## ErTb2FeP2 (space group Pnma, No. 62)
PBE results
E_f: -1.03 eV atom⁻¹

## MnHg2Pb2 (space group Fmmm, No. 69)
MACE-MPA-0 (machine-learned potential) results
atomic volume: 27.8 Å³ per atom